Computed values

transition-state theory on optB88-vdW//r²SCAN+rVV10 run on amorphous SiO2 with 4.1 OH per nm², reaction O-H* + Ru(cymene)(chd) → O-Ru(cymene)(chd·H)* (Ru(cymene)(chd) = (1,3-cyclohexadiene)(p-cymene)ruthenium) at a full inhibitor layer of (dimethylamino)trimethylsilane (bound by SiMe3(NMe2) + H* → SiC3H9* + C2H7N; 2.8 per nm²), 1.45 nm² cell, gas at 10 Pa (remark: not checked against measurements; a spectator ligand has slipped on or left its metal; one patch of a glass that a learned potential made; the product can fall back, so it assumes a further step that takes 1 s; the slab has a lower form; with estimated vibrations) finished: log10 of net reaction events per site per second at 150 °C, disregarding competing reactions = -30.4, log10 of net reaction events per site per second at 250 °C, disregarding competing reactions = -27.7, log10 of net reaction events per site per second at 350 °C, disregarding competing reactions = -25.8